Ag2ZnO4 (I41/a) by evGW@r²SCAN -> calculated min. direct gap 2.272 eV
layered perovskite K2SrTa2O7, at 3 GPa by DSH -> calculated min. direct gap 5.581 eV
ordered GaAs0.75Sb0.25 (Amm2, No. 38) by HSE06 -> calculated min. direct gap 0.604 eV [experiment: GaAs0.75Sb0.25 (alloy, F-43m): band gap 1.08 eV (film, 300 K, photoemission)]
RbMgTlF4 (I4mm), +2.4% biaxial strain in the (001) plane by PBE0+SOC -> calculated min. direct gap 5.962 eV
BeCd3TeS3 (R3m, No. 160), on the lattice of BeHg3TeS3 by GAM (remark: doubtful: this method may have relaxed the cell to another structure than the given one) -> calculated min. direct gap 0.995 eV
CdZn2Te3 (Cc, No. 9) by MN15-L -> calculated min. direct gap 1.562 eV
lithia (Pnma, No. 62), +1.2% biaxial strain in the (001) plane by PBE0 -> calculated min. direct gap 8.093 eV
Na2YSbSe4 (P2/m) by HSE06 -> calculated min. direct gap 1.927 eV
InAl3P3As (Pmm2) by HSEsol -> calculated min. direct gap 2.133 eV
AlInGa2As3Sb (Amm2), +3% biaxial strain in the (001) plane by LDA+SOC (remark: doubtful: the gap is so narrow that the bands may be crossed or inverted) -> calculated min. direct gap 0.034 eV
Nb2O2IBr3 (P1, No. 1), +3% uniaxial strain along [010] by HISS -> calculated min. direct gap 2.277 eV
Cd6ZnSe7 (R3m, No. 160), on the lattice of Cd6ZnS7 by PBEsol -> calculated min. direct gap 0.737 eV